Computed values

Compound & Symmetry & System & Theory & Remark & Result \\
\hline
gamma-CuI & F-43m & (100) surface & band alignment (HSE06, as a correction to r2SCAN+rVV10) & about 0.4 eV more on a face of like energy & margin for making hydrogen at pH 7 by HSE06 0.77 eV \\
zinc-blende GeSi & - & - & r2SCAN+rVV10 & - & shear modulus 64 GPa; Young's modulus 154 GPa \\
MnP4 & Cc & (010) surface, no spin & r2SCAN & - & surface energy 1.55 J/m² \\
monoclinic Fe$_{2}$Pt$_{5}$ & C2/c & (201) slab & r2SCAN & - & work function 5.24 eV \\
cubic Ti$_{4}$Ni$_{2}$O & Fd$\bar{3}$m & - & r2SCAN & - & formation energy -1.15 eV per atom \\
monoclinic LaMoO$_{5}$ & P2$_{1}$/c & - & DD-r2SCANH with spin-orbit coupling & - & excess of the least direct gap over the band gap by DD-r2SCANH 0.08 eV \\
cubic Zr$_{26}$RuO$_{54}$ & Fm$\bar{3}$m & - & r2SCAN & - & density 6.26 g/cm³; energy above competing phases 72 meV/atom; cohesive energy 7.36 eV/atom \\
monoclinic MgVSi$_{2}$O$_{6}$ & C2/c & - & r2SCAN+U & - & bulk modulus 127 GPa \\
monoclinic Ti$_{5}$TaC$_{3}$ & C2/m & (11$\bar{1}$) slab & r2SCAN & - & surface energy 2.95 J/m² \\
tetragonal Nb$_{3}$Si & - & - & revTPSS & - & formation energy -0.50 eV per atom \\
monoclinic CdZn$_{2}$S$_{3}$ & Cc & - & r2SCAN+rVV10 & - & share of the equilibrium shape on its main form of face 33 %; sphericity of the equilibrium shape 0.90 \\
orthorhombic Mn$_{3}$Zn$_{5}$ & Cmmm & - & r2SCAN & the magnetic order is undecided & net magnetic moment 0.46 μB per atom \\
cubic Mg$_{3}$ZnO$_{4}$ & Pm$\bar{3}$m & - & r2SCAN & - & depth of the self-trapped hole's level 1.09 eV; hole self-trapping energy 0.104 eV \\
Heusler MgNi$_{2}$In & - & - & r2SCAN & - & net magnetic moment 0.00 μB per atom \\
triclinic Au$_{3}$Al(NO$_{2}$)$_{4}$(NO$_{3}$)$_{16}$ & P$\bar{1}$ & (011) slab & r2SCAN+rVV10 & may be polar & surface energy 0.30 J/m² \\
lanthanum zirconate pyrochlore & - & - & HSE06 & - & calculated least direct gap 5.60 eV \\